Crystal & Symmetry & Case & Theory & Remark & Result \\
\hline
YSc$_{3}$O$_{8}$ & #8 & under biaxial strain of +0.8% in the (010) plane & PBEsol & without LO-TO splitting & maximum zone-center phonon frequency (no LO-TO splitting) 927 cm-1 \\
PbCdSe$_{2}$ & #166 & -1% uniaxial strain parallel to [0001] & PET-MAD-S 1.6 (machine-learned potential) & - & directionally averaged lattice thermal conductivity κ$_{L}$ at 300 K 1.180 W/m-K; lattice thermal conductivity κ$_{⊥}$ (normal to c) at 300 K 1.111 W/m-K; κ$_{ph}$ ∥ c at 300 K 1.318 W/m-K; average κ$_{L}$ at 300 K (isotopically pure) 1.183 W/m-K \\
SrPtAs$_{2}$O$_{8}$ & #12 & - & r2SCAN+D3(BJ)-ATM & doubtful: it includes the strain energy of another functional's geometry & E$_{f}$ -1.6 eV per atom \\
CuAgCdGeS$_{3}$Se & #1 & - & BEEF-vdW & - & volume 23 A^3/atom \\
SrCuAgSiSSe$_{3}$ & #1 & - & PBEsol & - & bulk modulus 43 GPa \\
PtRh$_{3}$ & #65 & in the PtPd$_{3}$ lattice & r2SCAN & - & ⟨d$_{NN}$⟩ 2.767 angstrom; mean bond length between the Rh site and its 12 nearest neighbours 2.770 angstrom \\
wolframite InTaO4 & P2/c & - & optB88-vdW & - & calculated band-gap energy 3.7 eV \\
Zn$_{5}$NiO$_{6}$ & #12 & under +4.5% shear between [100] and [010] & PBEsol & - & total magnetic moment per atom 0.2 μ_B/atom \\